Simulation summary

We ran revPBE on monoclinic In2Sc3N5 [No. 12] and found that its me* is 0.56 mₑ.
When an ultrathin sheet of W2Mo2S5Se3 (+2.4% uniaxial strain in its plane, at right angles to a shortest lattice vector) is calculated with GGA-PBEsol, the me* is 0.40 mₑ.